DFT results

ordered RbAl0.5Ga0.5S2 (C2) by LDA => energy of formation -1.23 eV/atom